We ran DFT-r2SCAN on an O atom (bonded to 1 In and 2 Ga; 2.88 Å from the defect) at an O vacancy holding one H (charge -1; as H on metal; the missing O was bonded to 1 In, 1 Ga and 1 Zn; nearest metals In at 1.8 Å, Zn at 2.1 Å, Ga at 2.3 Å, In at 3.2 Å and In at 3.3 Å) in a-InGaZnO (In:Ga:Zn = 2:3:1) (remark: not checked against measurements; a learned potential made the glass; it may ionize in a larger cell; metals trap two of the electrons, and in HSE06 such forms are almost never as stable as charge +1; includes a lasting rearrangement of the glass; without the cell's charged background, about 0.2 eV higher per unit of positive charge; with the core hole its sign may differ) and found that its O 1s XPS binding energy shift (initial-state approximation) referenced to the mean of all O sites in the defect-free film is 0.15 eV and its initial-state oxygen 1s core-electron binding energy minus that of the same atom without the defect is 0.11 eV.
When the reaction of SiH2I2 with Si2Cl6 to form SiH2ISiCl3 and SiCl3I in the gas phase is calculated with ωB97X-D3(BJ), the length of the reacting Si–I bond in the first reactant is 2.41 Å, the BO_Mayer(Si–I) of the reacting bond in reactant 1 is 1.18, the Hirshfeld charge q_Si in reactant 1 is 0.24 e, the r_Si–Si (reacting bond, reactant 2) is 2.31 Å, the Si-Si Mayer bond order (reacting bond, second reactant) is 0.90 and the net atomic charge of the reacting Si in reactant 2 by Hirshfeld partitioning is 0.24 e.
We ran DFT-r2SCAN on a Ga atom (neighbours O at 1.87, 1.88 and 1.91 Å; H at 1.55 Å; nearest metal Ga at 3.17 Å; 1.56 Å from the defect) at an O vacancy holding one H (charge +1; as H on metal; the missing O was bonded to 2 In and 2 Ga; nearest metals Ga at 1.8 Å, Ga at 2.6 Å, In at 2.7 Å, Ga at 3.5 Å and Ga at 3.5 Å) in indium gallium oxide (amorphous, 2 In per 1 Ga) (remark: not checked against measurements; a learned potential made the glass; includes a lasting rearrangement of the glass; without the cell's charged background, about 0.2 eV higher per unit of positive charge; with the core hole its sign may differ) and found that its Ga 1s XPS binding energy shift (initial-state approximation) referenced to the mean of all Ga sites in the defect-free film is 0.27 eV and its initial-state gallium 1s core-electron binding energy minus that of the same atom without the defect is -0.23 eV.
When an additional B atom in a-Ta36Si14N50 (in one cell, at the highest saddle of the easiest endless path, with nearby atoms N 1.42, Si 1.94, Si 2.14, Ta 2.51, Ta 2.96 Å away) is calculated with DFT-r2SCAN (remark: a learned potential made the glass), the B Bader charge is 0.07 e, the estimated partial volume per B atom is 3.7 Å^3 and the maximum host-atom displacement (Si atom) is 0.41 Å.